We ran LAK on O on N's site in a stack of monoclinic HfO2(010) between TiN(001) electrodes with 7.5 more O per nm² (in the electrode's outer plane at interface 1, at a site bonded to 5 Ti, 9.4×10¹³ per cm²) (remark: one site in one model; only its sign was checked against measurements) and found that its change in n-type Schottky barrier height, ΔSBH_n (positive with rising EWF) is 0.00 eV.
When TiN(001)/m-ZrO2(010)/TiN(001) stack with 5.5 excess O nm⁻² and an interstitial O (N = 9.2×10¹³ cm⁻², 1.8 Å from the electrode's outermost plane at interface 2) is calculated with GGA-PBEsol (remark: one site in one model; the defect moves or rebonds away from this site; includes a wider rearrangement of the stack; only its sign was checked against measurements), the change in n-type Schottky barrier height, ΔSBH_n (positive with rising EWF) is 0.06 eV.
We ran LAK on H_O in the TaN(001)–m-HfO2(001)–TaN(001) capacitor stack (2.3 Å from the terminating plane of the electrode at interface 1, local bonding 2 Hf + 1 Ta, density per area 7.5×10¹³ cm⁻²) (remark: one site in one model; the defect moves or rebonds away from this site; includes a wider rearrangement of the stack; another form of the defect shifts it differently; only its sign was checked against measurements) and found that its change in n-type Schottky barrier height, ΔSBH_n (positive with rising EWF) is -0.19 eV.
We ran GGA-PBEsol on La on Hf's site in a stack of orthorhombic Hf0.5Zr0.5O2 between W(001) electrodes (2.4 Å from the electrode's outer plane at interface 1, at a site bonded to 6 O, 7.5×10¹³ per cm²) (remark: one site in one model; includes another atom's leaving its site; the oxide holds a little charge at the Fermi level; only its sign was checked against measurements) and found that its change in n-type Schottky barrier height, ΔSBH_n (positive with rising EWF) is 0.06 eV.
When La_Hf in the W(110)–m-HfO2(010)–W(110) capacitor stack (2.6 Å from the electrode's outer plane at interface 1, at a site bonded to 5 O, 9.4×10¹³ per cm²) is calculated with GGA-PBEsol (remark: one site in one model; only its sign was checked against measurements), the change in n-type Schottky barrier height, ΔSBH_n (positive with rising EWF) is 0.07 eV.
We ran r²SCAN on interstitial N in a stack of orthorhombic Hf0.5Zr0.5O2 between TiN(111) electrodes (N = 6.3×10¹³ cm⁻², 1.4 Å from the electrode's outermost plane at interface 1) (remark: one site in one model; the oxide holds a little charge at the Fermi level; only its sign was checked against measurements) and found that its change in n-type Schottky barrier height, ΔSBH_n (positive with rising EWF) is -0.01 eV.
We ran r²SCAN on Cl_O in the Ti3AlC(001)–m-HfO2(001)–Ti3AlC(001) capacitor stack (2.2 Å from the terminating plane of the electrode at interface 1, local bonding 2 Hf + 1 Ti, density per area 7.5×10¹³ cm⁻²) (remark: one site in one model; the defect moves or rebonds away from this site; another form of the defect shifts it differently; only its sign was checked against measurements) and found that its change in n-type Schottky barrier height, ΔSBH_n (positive with rising EWF) is 0.00 eV.